DFT results

monoclinic Al₃GaSc₂N₆ [Cm, monoclinic] / GGA-PBEsol / length of lattice vector a 5.556 Å / b 9.627 Å / lattice parameter c 5.631 Å / ρ 3.793 g/cm³ / average nearest-neighbor distance 1.931 Å / β (conventional cell) 109.3 degrees
tetragonal FeTiLa₂O₆ [P4/mmm, tetragonal], external pressure of 5 GPa / GGA-PBEsol / length of lattice vector a 3.840 Å / lattice parameter c 7.546 Å / ρ 7.127 g/cm³ / average nearest-neighbor distance 2.040 Å / average distance from the Fe site to its 6 nearest neighbors 1.903 Å